crystal  symmetry  system  method  peak figure of merit with holes at 900 K for the lattice scaled from 300 K
Mg2CdSeS2  Cmc2_1  -  derived from AMSET without the carriers' screening of phonons (r2SCAN's bands fitted to HSE06's, with spin-orbit coupling), and from the phonons' Boltzmann equation (r2SCAN+rVV10)  0.138
LiSrSb  Pnma  -  derived from AMSET without the carriers' screening of phonons (r2SCAN's bands fitted to HSE06's, with spin-orbit coupling), and from the phonons' Boltzmann equation (r2SCAN)  0.49
La3BiS6  P2_1/m  temperature: 900, bands: hse06, carriers: holes, doping: 19  derived from AMSET without the carriers' screening of phonons (r2SCAN's bands fitted to HSE06's, with spin-orbit coupling), and from the phonons' Boltzmann equation (r2SCAN)  0.407
Cd2ZnTe3  Cc  -  derived from AMSET without the carriers' screening of phonons (r2SCAN's bands fitted to HSE06's, with spin-orbit coupling), and from the phonons' Boltzmann equation (r2SCAN+rVV10)  0.813
BeAl2SiN4  I-42m  -  derived from AMSET without the carriers' screening of phonons (r2SCAN's bands fitted to HSE06's, with spin-orbit coupling), and from the phonons' Boltzmann equation (r2SCAN+rVV10)  0.045
PbSnO3  R-3  -  derived from AMSET without the carriers' screening of phonons (r2SCAN's bands fitted to HSE06's, with spin-orbit coupling), and from the phonons' Boltzmann equation (r2SCAN+rVV10)  0.2112
Al2TeSe2  I4_1md  -  derived from AMSET without the carriers' screening of phonons (r2SCAN's bands fitted to HSE06's, with spin-orbit coupling), and from the phonons' Boltzmann equation (r2SCAN+rVV10)  0.194
SnP2S6  R3  -  derived from AMSET without the carriers' screening of phonons (r2SCAN's bands fitted to HSE06's, with spin-orbit coupling), and from the phonons' Boltzmann equation (r2SCAN+rVV10)  0.351
Mg2Si  Fm-3m  -  derived from AMSET without the carriers' screening of phonons (r2SCAN's bands fitted to HSE06's, with spin-orbit coupling), and from the phonons' Boltzmann equation (r2SCAN)  0.988
BaCaSn  Pnma  -  derived from AMSET without the carriers' screening of phonons (r2SCAN's bands fitted to HSE06's, with spin-orbit coupling), and from the phonons' Boltzmann equation (r2SCAN+rVV10)  0.708
Ga2TeSe2  I4_1md  -  derived from AMSET without the carriers' screening of phonons (r2SCAN's bands fitted to HSE06's, with spin-orbit coupling), and from the phonons' Boltzmann equation (r2SCAN+rVV10)  0.307
ZnAlPSe  Pca2_1  temperature: 300  derived from AMSET without the carriers' screening of phonons (r2SCAN's bands fitted to HSE06's, with spin-orbit coupling), and from the phonons' Boltzmann equation (r2SCAN+rVV10)  0.253